First-principles data

Bi₄Sb₄TeSe₁₁ (space group #6) by r2SCAN+D3(BJ) (remark: doubtful: it includes the strain energy of another functional's geometry) -> ΔH_f -0.35 eV atom⁻¹
TiNb₂CN₂ (space group #44), (010) slab, 4.3 Å slab by PET-MAD-S 1.6 (machine-learned potential) -> surface energy 1.48 J m-2